First-principles data

According to r²SCAN, LaIr₃Ge₂ in P6/mmm has a N(E) within ~0.2 eV of EF of 0.305 states/eV per atom. At the AM05 level, W₂MoCrN₄ in P3̄m1 (remark: doubtful: the average over energy may be far from the value at the Fermi level itself, and can even change the other way) shows a N(E) within ~0.2 eV of EF of 0.479 states/eV per atom. According to GGA-PBEsol, NiRu₂ in I4/mmm has a N(E) within ~0.2 eV of EF of 1.202 states/eV per atom, a Fermi-surface average of vF of 3.814 10⁵ m/s, a ħω_p (directional average) of 6.734 eV, an intraband plasma energy for polarisation parallel to the basal plane of 7.310 eV, an unscreened plasma frequency along c of 5.402 eV and a ⟨ρλ⟩ (orientational average) of 4.813 10⁻¹⁶ Ω m². According to LDA, WNb in Cmmm has a N(E) within ~0.2 eV of EF of 0.636 states/eV per atom and a Fermi-surface average of vF of 7.406 10⁵ m/s. According to LDA, HfTaPd₂Si₄ in Pm has a N(E) within ~0.2 eV of EF of 0.316 states/eV per atom. According to LAK, Mn2Co5Ni in P4/mmm has a N(E) within ~0.2 eV of EF of 0.773 states/eV per atom, a spin polarisation of the electronic states near the Fermi level of -62.00 % and a largest single-site spin moment (m_max) of 3.256 Bohr magnetons. At the GGA-PBEsol level, TiW₄Ru₅ in P4/mmm (+2.4% biaxial strain parallel to (001), zero out-of-plane strain) shows a N(E) within ~0.2 eV of EF of 0.887 states/eV per atom, an elastic strain energy of 32.67 meV/atom and an average in-plane stress (tensile positive) of 14.68 GPa. At the LDA level, W₄CoNi in R3̄m shows a N(E) within ~0.2 eV of EF of 1.265 states/eV per atom and a largest single-site spin moment (m_max) of 0.000 Bohr magnetons. At the GGA-PBE level, ZrTaNb2N4 in Pmm2 shows a N(E) within ~0.2 eV of EF of 0.339 states/eV per atom. At the GGA-PBEsol level, MoOS in P4/nmm shows a N(E) within ~0.2 eV of EF of 0.546 states/eV per atom. According to GGA-PBE, NiCo₂SiGe in P6̄m2 (+3% biaxial strain parallel to (0001), zero out-of-plane strain) has a N(E) within ~0.2 eV of EF of 1.048 states/eV per atom, an elastic strain energy of 29.72 meV/atom and an average in-plane stress (tensile positive) of 11.77 GPa. According to LDA, TaMo in Cmmm (+1.5% equibiaxial strain in (100)) has a N(E) within ~0.2 eV of EF of 0.737 states/eV per atom and a Fermi-surface average of vF of 6.457 10⁵ m/s. According to GGA-PBEsol, KInHf2Se6 in Amm2 has a N(E) within ~0.2 eV of EF of 0.223 states/eV per atom. At the GGA-PBE level, Si₅CGe₄ in R3m (+3% biaxial strain parallel to (0001), zero out-of-plane strain) shows a N(E) within ~0.2 eV of EF of 0.069 states/eV per atom, an elastic strain energy of 20.69 meV/atom and an average in-plane stress (tensile positive) of 5.264 GPa. At the GGA-PBE level, HfZr₂N₃ in I4/mmm (in the HfTi₂N₃ lattice) shows a N(E) within ~0.2 eV of EF of 0.273 states/eV per atom. At the GGA-PBE level, CdCuS₂ in R3m shows a N(E) within ~0.2 eV of EF of 0.595 states/eV per atom and a Fermi-surface average of vF of 3.646 10⁵ m/s.